DFT results

MgCdZn2O4 [P3m1] / DFT-PBEsol / orientationally averaged effective hole mass (harmonic average) 0.456 mₑ
ordered PbZr0.5Ti0.5O3 [P4mm], uniaxially strained by -2% along [110] / DFT-PBE / orientationally averaged effective hole mass (harmonic average) 0.591 mₑ / strain energy per atom 1.373 meV per atom / longitudinal stress in uniaxial tension (+) or compression (−) -1.834 GPa
edgarbaileyite (Hg6Si2O7), uniaxially strained by +0.8% along [100] / PBE+D3(BJ) / orientationally averaged effective hole mass (harmonic average) 0.756 mₑ / strain energy per atom 0.474 meV per atom / longitudinal stress in uniaxial tension (+) or compression (−) 1.144 GPa
GeSiO4 [C2], at 12 GPa / PBE+D3(BJ) (remark: doubtful) / orientationally averaged effective hole mass (harmonic average) 3.072 mₑ
Al2AsPO8 [P222], biaxial ε∥ = -2.4%, (100) plane / optB88-vdW (remark: doubtful) / orientationally averaged effective hole mass (harmonic average) 4.445 mₑ
ordered Mg0.5Zn0.5Se [Cm], uniaxially strained by -1.2% along [001] / DFT-PBE / orientationally averaged effective hole mass (harmonic average) 0.419 mₑ / strain energy per atom 0.559 meV per atom / longitudinal stress in uniaxial tension (+) or compression (−) -0.587 GPa
ordered In0.75Ga0.25Se0.75S0.25, freestanding sheet, biaxial in-plane strain ε = +0.75% / DFT-r2SCAN (remark: doubtful) / orientationally averaged effective hole mass (harmonic average) 4.018 mₑ
ordered YTa0.5Nb0.5O4 [C2], biaxially strained by -2.25% in the (100) plane, cell otherwise fixed / DFT-PBEsol (remark: doubtful) / orientationally averaged effective hole mass (harmonic average) 2.071 mₑ
TiSiC2 [R3m], biaxial ε∥ = -1%, (0001) plane / optB88-vdW / orientationally averaged effective hole mass (harmonic average) 1.424 mₑ / strain energy per atom 2.910 meV per atom / half-trace of the in-plane stress tensor (compression negative) -3.945 GPa
Hf2ZrTiO8 [Pmm2] / DFT-PBEsol / orientationally averaged effective hole mass (harmonic average) 2.618 mₑ
SrPbZr2O6 [I-42m], biaxial ε∥ = +1.5%, (001) plane / DFT-PBEsol / orientationally averaged effective hole mass (harmonic average) 1.632 mₑ / strain energy per atom 5.235 meV per atom / half-trace of the in-plane stress tensor (compression negative) 3.988 GPa
ordered Ge0.2Si0.8C [R3m], keeping the SnSi4C5 lattice / DFT-PBE / orientationally averaged effective hole mass (harmonic average) 0.546 mₑ
AlBNAs [P-6m2] / PBE+D3(BJ) (remark: doubtful) / orientationally averaged effective hole mass (harmonic average) 0.222 mₑ
cubic perovskite YAlO3 [Pm-3m] / DFT-PBE / orientationally averaged effective hole mass (harmonic average) 0.731 mₑ / G_VRH 136.9 GPa / Young's modulus (Voigt–Reuss–Hill average) 334.3 GPa / c11 365.4 GPa / c12 117.0 GPa
sillimanite (Al2SiO5) [Pnma], +1.6% biaxial strain in the (100) plane, other dimensions held / DFT-PBEsol / orientationally averaged effective hole mass (harmonic average) 2.430 mₑ / strain energy per atom 6.486 meV per atom / half-trace of the in-plane stress tensor (compression negative) 6.433 GPa
ordered W0.25Mo0.75S0.25Se1.75, freestanding sheet / GFN1-xTB (tight binding) (remark: doubtful) / orientationally averaged effective hole mass (harmonic average) 1.061 mₑ
ordered Ba0.5Sr0.5HfO3 [P4/mmm], uniaxially strained by +1% along [001] / DFT-PBE (remark: doubtful) / orientationally averaged effective hole mass (harmonic average) 1.287 mₑ
Al4P3Sb [Amm2] / DFT-r2SCAN / orientationally averaged effective hole mass (harmonic average) 0.275 mₑ
InTaCl8 [P2] / DFT (LDA) (remark: doubtful) / orientationally averaged effective hole mass (harmonic average) 3.275 mₑ
HgCl [I4/mmm], biaxial ε∥ = -1%, (100) plane / DFT-r2SCAN (remark: doubtful) / orientationally averaged effective hole mass (harmonic average) 1.151 mₑ
Cd3Zn3S5Se [Cm], biaxially strained by +1% in the (001) plane, cell otherwise fixed / optB88-vdW / orientationally averaged effective hole mass (harmonic average) 0.353 mₑ
MgSnS2, freestanding sheet / DFT-PBE / orientationally averaged effective hole mass (harmonic average) 1.509 mₑ
ordered WS0.5Se1.5 [P3m1], uniaxial [1-100] strain of -1.5%, laterally clamped / PBE+D3(BJ) / orientationally averaged effective hole mass (harmonic average) 0.815 mₑ / strain energy per atom 3.088 meV per atom / longitudinal stress in uniaxial tension (+) or compression (−) -3.381 GPa
6H-SiC [P63mc], +1.6% biaxial strain in the (0001) plane / mBJ / orientationally averaged effective hole mass (harmonic average) 0.515 mₑ; vs observed: unstrained SiC (6H, P63mc): hole mass = 1 m_e